First-principles data

monoclinic strontium molybdenum hydride SrMo$_{2}$H$_{8}$ in No. 8; DFT-r2SCAN; atomic volume 9.5 Å³ per atom
Mg2RuAl3 in P63/mmc; DFT-r2SCAN; electronic DOS at the Fermi energy 0.58 per eV per atom
rhombohedral RbSeF$_{6}$ in No. 166; DFT-r2SCAN; electric field gradient (EFG) V$_{zz}$ at rubidium nuclei 1.03 ×10²¹ V/m²; η of the EFG at Rb 0.00; magnitude of the Rb quadrupole coupling constant 3.33 MHz; position of the highest-frequency peak in the rubidium NQR spectrum 1.66 MHz; electric field gradient (EFG) V$_{zz}$ at selenium nuclei -0.182 ×10²¹ V/m²; η of the EFG at Se 0.00
cubic V-Al compound V$_{15}$Al in No. 221; DFT-r2SCAN; net magnetization 0.00 μB/atom
triclinic LiC$_{5}$H$_{3}$O$_{2}$N$_{4}$·2H$_{2}$O in No. 1; r2SCAN+rVV10; mean Bader atomic volume of lithium 3.1 Å3; mean Bader atomic volume of carbon 6.8 Å3; mean Bader atomic volume of oxygen 17.9 Å3; mean Bader atomic volume of nitrogen 14.9 Å3; mean Bader atomic volume of hydrogen 2.6 Å3
tetragonal Y-Mg-Zn compound Y$_{2}$MgZn$_{2}$ in No. 127; DFT-r2SCAN; electric field gradient (EFG) V$_{zz}$ at zinc nuclei -1.86 ×10²¹ V/m²; η of the EFG at Zn 0.06; magnitude of the Zn quadrupole coupling constant 5.50 MHz; position of the highest-frequency peak in the zinc NQR spectrum 1.65 MHz
monoclinic calcium iron nitride Ca$_{11}$Fe$_{2}$N$_{10}$ in No. 8; DFT-r2SCAN; C44 27.5 GPa; C55 16.9 GPa; C66 31.0 GPa; C15 -8.2 GPa; C25 -5.5 GPa; C35 -3.7 GPa
monoclinic Ca-Cu-Au compound Ca$_{8}$CuAu$_{2}$ in No. 8; DFT-r2SCAN; orbital-resolved DOS at E$_{F}$ for Ca 3d (eV⁻¹ per Ca atom) 0.63; orbital-resolved DOS at E$_{F}$ for Cu 3d (eV⁻¹ per Cu atom) 0.047; orbital-resolved DOS at E$_{F}$ for Au 5d (eV⁻¹ per Au atom) 0.040
tetragonal Ca$_{3}$Cu$_{2}$O$_{4}$I$_{2}$ in No. 139; DFT-HSE06; max. abs. magnetic moment per Cu atom (within atomic spheres) 0.66 μ_B
C7H20ClO2PSi2 in P-1; r2SCAN+rVV10; splitting of the top two valence bands 0.00 eV
orthorhombic LaCoB$_{3}$O$_{7}$ in No. 67; r2SCAN+U; incompressibility 204 GPa
orthorhombic Y-Pt-Cu compound Y$_{4}$Pt$_{3}$Cu in No. 25; DFT-r2SCAN; shear modulus 31.3 GPa; modulus of elasticity in tension 85.0 GPa; transverse contraction ratio 0.36; ρ 9.45 g/cm3; hydrostatic bulk modulus 98.0 GPa; elastic anisotropy index Aᵁ 0.40
monoclinic titanium tin telluride TiSnTe$_{6}$ in No. 12; r2SCAN+rVV10; ratio of bulk to shear moduli (K/G) 1.68; longitudinal acoustic velocity 2.66 km/s; shear-wave speed c$_{s}$ 1.53 km/s; mean acoustic wave velocity 1.70 km/s; Debye temperature θ$_{D}$ 161 K; theoretical minimum κ$_{L}$ 0.32 W m-1 K-1
MnCu4Au5 in P4/mmm; DFT-r2SCAN; electric field gradient (EFG) V$_{zz}$ at manganese nuclei 0.22 ×10²¹ V/m²; η of the EFG at Mn 0.00; magnitude of the Mn quadrupole coupling constant 1.78 MHz; position of the highest-frequency peak in the manganese NQR spectrum 0.535 MHz
NiCuAs in P4/nmm; DFT-r2SCAN; imaginary part of the interband dielectric function at 3 eV 9.0; imaginary part of the interband dielectric function at 5 eV 9.0
monoclinic UPb2K3S6 in C2/m, #12; r2SCAN+rVV10; effective mass of electrons 5.40 m₀
Mg2NiGa2 in C2/m; DFT-r2SCAN; electronic DOS at the Fermi energy 0.34 per eV per atom
orthorhombic La$_{2}$(CN$_{2}$)NCl in No. 65; DFT-r2SCAN; n(N 2p) per atom summed over filled states 3.8; barycentre of the filled part of the N 2p band referenced to the valence band edge E$_{v}$ -3.06 eV; n(Cl 3p) per atom summed over filled states 5.5; barycentre of the filled part of the Cl 3p band referenced to the valence band edge E$_{v}$ -3.80 eV
cubic palladium vanadium selenide PdV$_{4}$Se$_{8}$ in No. 216; DFT-r2SCAN; orbital-resolved DOS at E$_{F}$ for Pd 4d (eV⁻¹ per Pd atom) 1.57; orbital-resolved DOS at E$_{F}$ for V 3d (eV⁻¹ per V atom) 0.72; orbital-resolved DOS at E$_{F}$ for Se 4p (eV⁻¹ per Se atom) 0.38
rhombohedral strontium bismuth oxide Sr$_{3}$BiO$_{6}$ in No. 148; DFT-HSE06; calculated band gap in one spin channel 3.83 eV
tetragonal Fe2UP2 in I4/mmm, #139; DFT-r2SCAN; imaginary part of the interband dielectric function at 0.5 eV 26; imaginary part of the interband dielectric function at 0.75 eV 29; imaginary part of the interband dielectric function at 1 eV 27; imaginary part of the interband dielectric function at 1.25 eV 30; imaginary part of the interband dielectric function at 1.5 eV 26; imaginary part of the interband dielectric function at 2 eV 19
triclinic C$_{14}$H$_{12}$O$_{5}$ in No. 2; r2SCAN + SOC; valence-band spin splitting 0.00 meV; k-linear spin-splitting coefficient of the valence band 0.00 eV Å; SOC-induced conduction-band spin splitting 0.00 meV; CB spin-splitting coefficient α 0.00 eV Å
tetragonal Pr-Ni-Sn compound PrNi$_{2}$Sn$_{2}$ in No. 139; DFT-r2SCAN; minimum nickel–tin bond distance d$_{min}$ 2.50 Å; minimum praseodymium–nickel bond distance d$_{min}$ 3.42 Å
triclinic C$_{9}$H$_{9}$BrCuN$_{5}$ in No. 2; r2SCAN+rVV10; shear modulus 8.9 GPa; modulus of elasticity in tension 23.2 GPa; transverse contraction ratio 0.31; ρ 2.10 g/cm3; hydrostatic bulk modulus 13.5 GPa; elastic anisotropy index Aᵁ 12